Simulation summary

formula	symmetry	case	theory	remark	result
beta-indium monoselenide	-	nanosheet, 1 ML	LDA	-	cleavage energy 0.2 J/m²
Ti3Nb3Bi2	R32	(10-10) surface, 6.5 Å film	r²SCAN	-	computed band gap 0.0 eV
titanium orthosilicate (010)	Pmn21	9.0 Å thick	HSEsol	-	ionization energy 8.8 eV
AgY	Pm-3m	(110) surface, 12.7 Å film	r²SCAN	-	surface energy 1.1 J/m²
AuGa2	Fm-3m	(110) surface, 4.4 Å film	GGA-PBE	-	surface energy 0.7 J/m²
AlMg4Sb (11-20)	R-3m	4.7 Å thick	GGA-PBEsol	-	surface energy 0.6 J/m²
molybdenum dibromide dioxide	Cc	nanosheet, 1 ML	vdW-DF2	-	electron effective mass 0.66 electron masses
Nb2Mo2S3Se2Te3	Pm	-	LDA	doubtful: it includes the strain energy of another functional's geometry	energy of mixing from Mo4S3Se2Te3 and Nb4S3Se2Te3 in the Pm structure -12.85 meV/atom